DFT results

HF-promoted Si–N hydrolysis of the silicon nitride model cluster Si(NH2)3-N(SiH3)2 in water, extra explicit waters: 3, etchant: 1 M, mechanism: associative by ωB97M-V/C-PCM//B3LYP-D4 (remark: this method missed its lab check) → Gibbs energy of the sixth intermediate relative to the separated reactants (adduct, 25 °C) 2.7 kJ/mol, Gibbs energy of the seventh transition state relative to the separated reactants (Si-N breaks, 25 °C) 10.8 kJ/mol, Gibbs energy of the product complex relative to the separated reactants (25 °C) -71.0 kJ/mol